Computed values

Calculations on hexagonal Hf2N2S (P6_3/mmc, no. 194) (-3% isotropic strain within the (0001) plane) with HSE06@PBE yield a calculated lowest direct bandgap of 3.322 eV.
With HSE06, we obtain for orthorhombic AlTaO4 (Cmmm, no. 65) (pressure: 6 GPa) a calculated lowest direct bandgap of 3.423 eV.
Calculations on an atomically thin sheet of HfZrSiGeTe8 with HSE06@PBE yield a calculated lowest direct bandgap of 1.357 eV.
With HSE06@PBE, we obtain for tetragonal Ga4AlP5 (I-4, no. 82) (lattice parameters set to Ga4AlAs5 values) a calculated lowest direct bandgap of 1.937 eV.
Experimentally, unstrained LiNbO3 (R3c) has a smallest direct gap of 3.9 eV (single crystal, 298 K, direct transition). With HSE06@PBE, we obtain for ilmenite-type LiNbO3 (R-3) (-0.75% biaxial strain in the (0001) plane) a calculated lowest direct bandgap of 5.930 eV.
With PW91, we obtain for tetragonal MgZnSi2As4 (I-4, no. 82) (uniaxial [110] strain of -1.2%) a calculated lowest direct bandgap of 1.187 eV.
As measured, unstrained SiC (cubic, F-43m) has a smallest direct gap of 6.0 eV (300 K). With GFN1-xTB (tight binding), we obtain for 4H-SiC (P63mc) (+1.6% biaxial strain in the (11-20) plane) a calculated lowest direct bandgap of 3.026 eV.
Calculations on tetragonal RbAgO (I4/mmm, no. 139) (-1.5% isotropic strain within the (001) plane) with r²SCAN yield a calculated lowest direct bandgap of 1.938 eV.